First-principles data

Q³ α-cristobalite SiO₂(101) surface (4.9 SiOH nm⁻²), band of the antisymmetric C-H stretch of CH3 bonded to N (the lower in wavenumber of 2 such; 6 modes per cell) at the reacting site after the step Ge-O-H* + Hf(NMe2)4 → Ge-O-Hf(NMe2)3* + HNMe2 (earlier: GeCl4 binds at O-H and loses Cl as HCl, then H2O replaces the grafted group's Cl with OH, releasing HCl (three times)), 1.6 nm² cell by GGA-PBEsol (remark: not checked against measurements; the product may have lower forms) => IR band intensity per simulation cell (electric field along the surface normal) 88 km/mol
oxygen loss from adsorbed N₂O (N₂O* → N₂* + O*) on the Rh(111) slab carrying 1.9 preadsorbed C5H4Me groups per nm², 1.57 nm² cell by RPBE//rev-vdW-DF2 (remark: not checked against measurements) => ΔE_rxn (species adsorbed separately) -2.50 eV
CdTe, Cl_Te-Hᵢ pair, charge 0, atom: Te with 4 Cd at 2.84 to 2.86 Å, 4.6 Å from the defect by HSE06 ΔSCF on r2SCAN geometries (remark: such values missed their lab check, which had only other elements) => Te 3d BE shift vs. pristine crystal 0.09 eV
SnO₂ in P4₂/mnm, tetragonal, rutile-type structure, in tension along [001], other stresses relaxed by r²SCAN (remark: not checked against measurements; approximate; only a few wavevectors were tested) => critical true stress σc (phonon instability occurs first) 34.4 GPa, tensile engineering strain at first instability 20.3 %
amorphous TeO2, reaction Te-O + H2O → Te-OH + H-O of one molecule with one Te-O bond, at one 2.02 Å bond picked as typical, with the attacked Te bonded to 4 O, and the leaving O to 2 Te at an angle of 119° to the bond by rev-vdW-DF2 on r2SCAN+rVV10 geometries (remark: barely checked against measurements; a learned potential made the glass; probably about 0.2 eV too low, to judge by coupled cluster on molecules; the attacked bond doesn't fully break) => energy of the activated complex relative to the free gas and the bare glass 1.04 eV, energy barrier relative to the most stable pre-reaction complex at the bond 0.71 eV
amorphous 1:4:1 indium-gallium-zinc oxide, Ga atom (bonded to 4 O; 3.60 Å from the defect) at an O vacancy (charge 0; the missing O was bonded to 3 Ga; nearest metals Ga at 1.4 Å, Ga at 1.7 Å, Ga at 2.4 Å, Ga at 3.5 Å and In at 3.6 Å) by r²SCAN (remark: such values missed their lab check; a learned potential made the glass) => NQCC C_Q for Ga-71 -17.9 MHz, EFG asymmetry parameter η 0.35
clean Mo(110), one impact of a neutral 25 eV Ne atom, incident along the normal, on a line that passes 0.87 Å from Mo at the top and 0.84 Å from Mo 2.1 Å below the top, slab at 0 K, depths below the host's highest atom, negative above it by r2SCAN molecular dynamics (remark: one trajectory, not a mean) => E_kin of the slab at 280.5 fs 2.97 eV
bimolecular gas-phase exchange Al(CH₃)₂Cl + SiH₂I₂ → Al(CH₃)₂I + SiH₂ClI by ωB97X-D3(BJ) => ΔS‡ (298 K, 1 bar, singlet path, vs. separated reactants) -184.6 J/(mol K), zero-point energy of the singlet transition state relative to the separated reactants 4.7 kJ mol⁻¹
HfZrO4 in P-1, Mn on Hf's site, an ordered alloy by r2SCAN with HSE06 band edges (remark: this method missed its lab check on levels) => zero-phonon line energy E_ZPL for capture of a hole by the defect with charge -2 3.01 eV, relaxation energy E_rel (hole capture, initial charge -2) 1.18 eV, mean phonon energy ħω for hole capture at q = -2 58 meV, lower bound to the Huang-Rhys S factor for hole capture at a centre in charge state -2 20.3, classical hole capture barrier from the configuration coordinate diagram (initial charge -2) 0.72 eV, 300 K emission peak width (FWHM) for capture of a VBM hole by the -2 charge state 0.68 eV
interstitial hydrogen near the Si₃N₄/Si(111) heterointerface, 0.1 Å into the amorphous Si3N4 from interface 2, bonded to 1 N at charge +1, bonded to 1 Si at charge -1 by HSE (remark: one site in one model; this method missed its lab check; includes rebonding) => optical (vertical) transition level ε_opt(0→-1) above the valence band edge of Si 1.27 eV, relaxation energy after the vertical transition from charge 0 to -1 0.60 eV, mass-weighted structural difference between the equilibrium geometries in charge states 0 and -1 3.6 amu^½ Å
hydroxylated α-Al₂O₃(0001) surface with 15.3 bridging OH groups per nm², Ga atom (bonded to 3 Br, and to O of the surface) of intact adsorbed GaBr3, coverage 0.73 per nm² by PBEsol ΔSCF on r2SCAN+rVV10 geometries (remark: its lab check passed, but had no case like this; its calibration, in a metal, may not carry over) => Ga 2p3/2 core ionization energy (relative to the vacuum level of the surface with no adsorbate, calibrated using one experimental peak) 1122.87 eV
In₃AlAs₄ in P-43m, cubic, Mn_In, an ordered alloy, with the pure elements as reservoirs by HSE (remark: not converged with the cell's size; a hybrid suits this metal reservoir poorly; not checked against measurements) => formation energy at the VBM for charge state 0 0.33 eV